MoGaAl (P1, no. 1)
functional: DFT (r2SCAN)
small-sphere absorption in water over the 400–700 nm range: 11 μm²/μm³
small-sphere absorption in water over the 700–1350 nm range: 4.2 μm²/μm³

Bi2MnTiO6 (R3, no. 146)
functional: hybrid DFT (HSE06)
maximum absolute local magnetic moment on Mn (atomic-sphere integration): 4.15 μ_B

Bi(SeO3)Cl (Pnma)
functional: hybrid DFT (HSE06)
theoretical smallest direct gap: 5.11 eV
theoretical band gap with SOC: 4.06 eV
theoretical SOC-corrected minimum direct gap: 4.12 eV

YbY2Se4 (Pnma, no. 62)
functional: hybrid DFT (HSE06)
theoretical smallest direct gap: 1.03 eV
theoretical band gap with SOC: 0.52 eV
theoretical SOC-corrected minimum direct gap: 0.52 eV